Simulation summary

- La$_{2}$InN (space group P6$_{3}$/mmc, hexagonal): r2SCAN shear modulus μ 22 GPa, Young's modulus 59 GPa
- 1T-RhTe2 (space group P-3m1): r2SCAN+D4 shear modulus μ 20 GPa, Young's modulus 55 GPa
- hcp zinc (space group P6$_{3}$/mmc, hexagonal): r2SCAN shear modulus μ 45 GPa, Young's modulus 113 GPa; vs expt.: shear modulus 39.4 GPa (hcp, polycrystal), Young's modulus 94 GPa (hcp)
- Sr$_{3}$Ca$_{4}$PbCo$_{4}$(PO$_{4}$)$_{8}$ (space group P1, triclinic): r2SCAN+U shear modulus μ 38 GPa, Young's modulus 99 GPa
- NbGaSi (space group Cmcm, orthorhombic): r2SCAN shear modulus μ 113 GPa, Young's modulus 274 GPa
- Ga$_{4}$O$_{2}$(BO$_{4}$)(BO$_{3}$) (space group Pmn2$_{1}$, orthorhombic): r2SCAN shear modulus μ 67 GPa, Young's modulus 173 GPa
- Sn$_{5}$Se$_{6}$ (space group C2/m, monoclinic): r2SCAN+rVV10 shear modulus μ 21 GPa, Young's modulus 55 GPa
- MgBeSi2As4 (space group I-4): r2SCAN shear modulus μ 44 GPa, Young's modulus 109 GPa
- Pt$_{2}$Sb$_{3}$Te (space group P$\bar{3}$m1, trigonal): r2SCAN+rVV10 shear modulus μ 25 GPa, Young's modulus 66 GPa
- Ba16Hf7GeO32 (space group P4/mmm): r2SCAN shear modulus μ 61 GPa, Young's modulus 155 GPa
- Zr$_{2}$Ta$_{3}$Si$_{4}$ (space group P2$_{1}$/c, monoclinic): r2SCAN shear modulus μ 122 GPa, Young's modulus 302 GPa
- Li$_{3}$AlSiO$_{5}$ (space group Pna2$_{1}$, orthorhombic): r2SCAN shear modulus μ 58 GPa, Young's modulus 142 GPa
- Ta4Co5 (space group I4/mmm): r2SCAN shear modulus μ 87 GPa, Young's modulus 231 GPa
- NbVC$_{2}$ (space group R$\bar{3}$m, rhombohedral): r2SCAN shear modulus μ 214 GPa, Young's modulus 515 GPa
- Sc$_{3}$NiSn$_{2}$ (space group Pnma, orthorhombic): r2SCAN shear modulus μ 45 GPa, Young's modulus 114 GPa
- Mg4OF6 (space group P42/nmc): r2SCAN shear modulus μ 60 GPa, Young's modulus 153 GPa
- Ba$_{5}$CaIr$_{4}$O$_{18}$ (space group P1, triclinic): r2SCAN shear modulus μ 25 GPa, Young's modulus 65 GPa
- Cu$_{6}$MoO$_{8}$ (space group Pm$\bar{3}$, cubic): r2SCAN shear modulus μ 42 GPa, Young's modulus 117 GPa
- Pd$_{5}$GaAl$_{2}$ (space group Cmmm, orthorhombic): r2SCAN shear modulus μ 62 GPa, Young's modulus 165 GPa
- Mg$_{2}$Nb$_{2}$O$_{7}$ (space group P2$_{1}$/c, monoclinic): r2SCAN shear modulus μ 39 GPa, Young's modulus 99 GPa
- ZrTiIr (space group Pnma): r2SCAN shear modulus μ 50 GPa, Young's modulus 137 GPa
- HfTi2C3 (space group Immm): r2SCAN shear modulus μ 187 GPa, Young's modulus 451 GPa
- Mn$_{24}$Si$_{8}$O$_{32}$ClF$_{15}$ (space group P1, triclinic): r2SCAN+U shear modulus μ 41 GPa, Young's modulus 110 GPa
- Ta$_{5}$H$_{3}$ (space group P1, triclinic): r2SCAN shear modulus μ 63 GPa, Young's modulus 173 GPa